formula & symmetry & theory & electronic DOS at the Fermi energy [per eV per atom] \\
\hline
RhIr & C2/m & r2SCAN meta-GGA & 1.27 \\
Rb$_{3}$NaZn$_{2}$F$_{9}$ & P$\bar{3}$m1 & r2SCAN meta-GGA & 0.22 \\
Ba3ScSn2O9 & P-3m1 & r2SCAN meta-GGA & 0.41 \\
LaScGe & I4/mmm & r2SCAN meta-GGA & 0.51 \\
YCu3P2 & C2/m & r2SCAN meta-GGA & 0.12 \\
CaRu$_{2}$GaP & I4mm & r2SCAN meta-GGA & 0.34 \\
RuCuAl$_{2}$ & P4/mmm & r2SCAN meta-GGA & 0.30 \\
Hf$_{6}$PdSe$_{2}$ & P$\bar{6}$2m & r2SCAN meta-GGA & 0.47 \\
BaYMg$_{2}$ & P4/mmm & r2SCAN meta-GGA & 0.86 \\
Y2HfIr2In3 & Amm2 & r2SCAN meta-GGA & 0.47 \\
YMgO & Cmce & r2SCAN meta-GGA & 0.17 \\
Cu$_{6}$Au$_{5}$Sb & Immm & r2SCAN meta-GGA & 0.29 \\
Y2CuIn3 & Cm & r2SCAN meta-GGA & 0.48 \\
Hf$_{6}$P$_{2}$N & C2/m & r2SCAN meta-GGA & 0.43 \\
RhIr$_{2}$Ga$_{4}$ & I4/mmm & r2SCAN meta-GGA & 0.39 \\
AuLa3N & #127 & r²SCAN+rVV10 & 0.72 \\
Mn$_{2}$FeGa$_{3}$ & Cmce & r2SCAN meta-GGA & 0.28 \\
ZnGaSn$_{2}$ & P4/mmm & r2SCAN meta-GGA & 0.43 \\
Au$_{6}$ZnAl$_{2}$ & Fmmm & r2SCAN meta-GGA & 0.24 \\
Sr$_{2}$Pt$_{7}$O$_{18}$ & P$\bar{1}$ & r2SCAN meta-GGA & 0.18 \\
Sc7Te & Cmcm & r2SCAN meta-GGA & 0.97 \\
Zn2GaAl8 & C2/m & r2SCAN meta-GGA & 0.35 \\
Hf$_{6}$Sn$_{2}$B & P$\bar{6}$2m & r2SCAN meta-GGA & 0.41 \\
Pd$_{6}$AgZn & C2/m & r2SCAN meta-GGA & 0.84 \\